Task: estimate the MACE-MPA-0 (machine-learned potential) result for Fe2AsPSe2 [P2_1].
Answer: formation energy -0.34 eV/atom